an O vacancy with added NH near the interface of SiO2 on Si(001) (model 2) (in the amorphous SiO2, 1.4 Å away from interface 1) was studied in HSE06 (remark: one site in one model; shallow levels aren't counted), where its Fermi-level-independent charge state within the band gap of Si equals 0.00 e.
an O vacancy near the interface of HfO2/SiO2 on Si(001) (model 2) (0.0 Å below the upper SiO2/Si(001) interface (interface 1), in the Si) was studied in HISS (remark: one site in one model; shallow levels aren't counted), where its Fermi-level-independent charge state within the band gap of Si equals 0.00 e.
a near-interface N dangling-bond defect (N bonded to two Si) with additional H in Si3N4/Si(001) (in the amorphous Si3N4, 3.3 Å away from interface 2) was studied in HISS (remark: one site in one model; shallow levels aren't counted; a lower structure may be missing), where its Fermi-level-independent charge state within the band gap of Si equals 0.00 e.
Within r2SCAN, the O interstitial near the interfaces of a ZrO2/SiO2/Si(001) gate stack (2.4 Å into the amorphous SiO2 from interface 3, the second interface of SiO2 with ZrO2, bonded to 2 Si at charge 0, bonded to 2 Si at charge -2) (remark: one site in one model; shallow levels aren't counted) is found to have a Fermi-level-independent charge state within the band gap of Si of -2 e.